r2SCAN+rVV10 with HSE06 band edges predicts that interstitial Pt in Ge4SeS3 (space group P-1) (an ordered alloy) (remark: a lower state may be missing) has a ZPL energy for electron capture by the +2 charge state of 1.08 eV, a lattice relaxation energy for electron capture by the +2 charge state of 0.62 eV and a spectral width of the emission at room temperature (e⁻ capture, initial q = +2) of 0.43 eV. HSE06 predicts that C on S's site in zinc-blende ZnS (space group F-43m) has a zero-phonon line energy E<sub>ZPL</sub> for capture of a hole by the defect with charge -2 of 1.95 eV, a reorganization energy for hole capture by the q = -2 defect of 0.48 eV, an average phonon energy for hole capture in charge state -2 of 36 meV, a lower bound on the electron–phonon coupling strength (Huang–Rhys S) for hole capture at defect charge -2 of 13.3, a classical NMP hole-capture barrier (initial charge state -2) of 1.13 eV and an emission peak energy for radiative hole capture in charge state -2 of 1.47 eV. r2SCAN with HSE06 band edges gives Ir replacing Mg in Mg1 Se8 Zn7 (space group F-43m) (an ordered alloy) a ZPL energy for electron capture by the +1 charge state of 1.57 eV, a lattice relaxation energy for electron capture by the +1 charge state of 0.25 eV, an average phonon energy for electron capture in charge state +1 of 24 meV, a lower bound on the Huang–Rhys factor S for electron capture in charge state +1 of 10.4, a configuration-coordinate crossing-point barrier for electron capture by the +1 charge state of 1.75 eV and a spectral width of the emission at room temperature (e⁻ capture, initial q = +1) of 0.28 eV. r2SCAN with HSE06 band edges gives Ir replacing Ti in macedonite (lead titanate) a ZPL energy for electron capture by the 0 charge state of 1.70 eV, a lattice relaxation energy for electron capture by the 0 charge state of 0.66 eV, an average phonon energy for electron capture in charge state 0 of 67 meV, a lower bound on the Huang–Rhys factor S for electron capture in charge state 0 of 9.8, a configuration-coordinate crossing-point barrier for electron capture by the 0 charge state of 0.41 eV and a spectral width of the emission at room temperature (e⁻ capture, initial q = 0) of 0.53 eV. DD-RSH-CAM gives Ta replacing Sb in Bi1 Sb1 Te3 (space group P2/m) (an ordered alloy) (remark: an unsure finite-size correction; a charge may not be stable; this method missed its lab check on levels) a zero-phonon line energy E<sub>ZPL</sub> for capture of a hole by the defect with charge +1 of 0.28 eV, a reorganization energy for hole capture by the q = +1 defect of 0.09 eV, an emission peak energy for radiative hole capture in charge state +1 of 0.19 eV and an emission linewidth at room temperature for hole capture by the +1 charge state of 0.16 eV. DD-RSH-CAM predicts that Zr replacing Ba in rhombohedral barium titanate (remark: not converged with the cell's size) has a zero-phonon line energy E<sub>ZPL</sub> for capture of a hole by the defect with charge +1 of 3.82 eV, a reorganization energy for hole capture by the q = +1 defect of 1.13 eV, an average phonon energy for hole capture in charge state +1 of 86 meV, a lower bound on the electron–phonon coupling strength (Huang–Rhys S) for hole capture at defect charge +1 of 13.2, a classical NMP hole-capture barrier (initial charge state +1) of 1.61 eV and an emission peak energy for radiative hole capture in charge state +1 of 2.70 eV. r2SCAN+rVV10 with HSE06 band edges predicts that Fe replacing Al in Al2 As1 Sb1 (space group P-4m2) (an ordered alloy) (remark: this method missed its lab check on levels) has a zero-phonon line energy E<sub>ZPL</sub> for capture of a hole by the defect with charge -1 of 0.87 eV, a reorganization energy for hole capture by the q = -1 defect of 0.07 eV and an emission linewidth at room temperature for hole capture by the -1 charge state of 0.14 eV. r2SCAN with HSE06 band edges gives Zn on Ti's site in rutile TiO2 (space group P42/mnm) a ZPL energy for electron capture by the +1 charge state of 3.04 eV, a lattice relaxation energy for electron capture by the +1 charge state of 1.55 eV, an average phonon energy for electron capture in charge state +1 of 61 meV, a configuration-coordinate crossing-point barrier for electron capture by the +1 charge state of 0.36 eV and a spectral width of the emission at room temperature (e⁻ capture, initial q = +1) of 0.80 eV. r2SCAN with HSE06 band edges gives a W interstitial in Al1 As8 Ga7 (space group F-43m) (an ordered alloy) (remark: a lower state may be missing) a zero-phonon line energy E<sub>ZPL</sub> for capture of a hole by the defect with charge 0 of 0.84 eV, a reorganization energy for hole capture by the q = 0 defect of 0.16 eV, an average phonon energy for hole capture in charge state 0 of 20 meV, a lower bound on the electron–phonon coupling strength (Huang–Rhys S) for hole capture at defect charge 0 of 7.7, a classical NMP hole-capture barrier (initial charge state 0) of 0.74 eV and an emission linewidth at room temperature for hole capture by the 0 charge state of 0.22 eV. r2SCAN with HSE06 band edges predicts that Bi replacing Al in Al3 As4 In1 (space group P-43m) (an ordered alloy) has a ZPL energy for electron capture by the +1 charge state of 1.23 eV, a lattice relaxation energy for electron capture by the +1 charge state of 0.14 eV, an average phonon energy for electron capture in charge state +1 of 32 meV, a lower bound on the Huang–Rhys factor S for electron capture in charge state +1 of 4.5, a configuration-coordinate crossing-point barrier for electron capture by the +1 charge state of 2.06 eV and a spectral width of the emission at room temperature (e⁻ capture, initial q = +1) of 0.22 eV. r2SCAN with HSE06 band edges predicts that a Co interstitial in HZO (space group Cmmm) (remark: a lower state may be missing) has a zero-phonon line energy E<sub>ZPL</sub> for capture of a hole by the defect with charge +1 of 2.86 eV, a reorganization energy for hole capture by the q = +1 defect of 1.01 eV, an average phonon energy for hole capture in charge state +1 of 60 meV, a lower bound on the electron–phonon coupling strength (Huang–Rhys S) for hole capture at defect charge +1 of 16.7, a classical NMP hole-capture barrier (initial charge state +1) of 0.85 eV and an emission linewidth at room temperature for hole capture by the +1 charge state of 0.64 eV. r2SCAN with HSE06 band edges gives Zn replacing Pb in lead zirconate (space group Pbam) (on the 4g site with 4 O neighbours at a mean 2.50 Å) (remark: may be too deep) a zero-phonon line energy E<sub>ZPL</sub> for capture of a hole by the defect with charge -2 of 3.06 eV, a reorganization energy for hole capture by the q = -2 defect of 1.63 eV, an average phonon energy for hole capture in charge state -2 of 28 meV, a lower bound on the electron–phonon coupling strength (Huang–Rhys S) for hole capture at defect charge -2 of 57.5, a classical NMP hole-capture barrier (initial charge state -2) of 0.31 eV and an emission linewidth at room temperature for hole capture by the -2 charge state of 0.72 eV. r2SCAN with HSE06 band edges predicts that Pt replacing Al in Al3 In1 P4 (space group P-43m) (an ordered alloy) has a zero-phonon line energy E<sub>ZPL</sub> for capture of a hole by the defect with charge -1 of 1.36 eV, a reorganization energy for hole capture by the q = -1 defect of 0.18 eV, an average phonon energy for hole capture in charge state -1 of 33 meV, a lower bound on the electron–phonon coupling strength (Huang–Rhys S) for hole capture at defect charge -1 of 5.4, a classical NMP hole-capture barrier (initial charge state -1) of 1.94 eV and an emission linewidth at room temperature for hole capture by the -1 charge state of 0.24 eV. HSE06 gives Gd on Zn's site in ZnTe (space group F-43m) (remark: this method missed its lab check on levels) a zero-phonon line energy E<sub>ZPL</sub> for capture of a hole by the defect with charge 0 of 1.92 eV, a reorganization energy for hole capture by the q = 0 defect of 0.31 eV, an average phonon energy for hole capture in charge state 0 of 15 meV, a lower bound on the electron–phonon coupling strength (Huang–Rhys S) for hole capture at defect charge 0 of 21.5, a classical NMP hole-capture barrier (initial charge state 0) of 2.07 eV and an emission peak energy for radiative hole capture in charge state 0 of 1.61 eV. DD-RSH-CAM gives As replacing Al in Al1 Ga3 P4 (space group P-43m) (an ordered alloy) a ZPL energy for electron capture by the +2 charge state of 1.32 eV, a lattice relaxation energy for electron capture by the +2 charge state of 0.21 eV, an average phonon energy for electron capture in charge state +2 of 39 meV, a lower bound on the Huang–Rhys factor S for electron capture in charge state +2 of 5.4, a configuration-coordinate crossing-point barrier for electron capture by the +2 charge state of 1.44 eV and an E<sub>em</sub> (radiative e⁻ capture, initial charge +2) of 1.11 eV. r2SCAN with HSE06 band edges + a polaron self-interaction correction predicts that Ag replacing B in zincblende boron nitride has a ZPL energy for electron capture by the -1 charge state of 1.74 eV, a lattice relaxation energy for electron capture by the -1 charge state of 0.41 eV, an average phonon energy for electron capture in charge state -1 of 141 meV, a lower bound on the Huang–Rhys factor S for electron capture in charge state -1 of 2.9, a configuration-coordinate crossing-point barrier for electron capture by the -1 charge state of 1.10 eV and a spectral width of the emission at room temperature (e⁻ capture, initial q = -1) of 0.57 eV.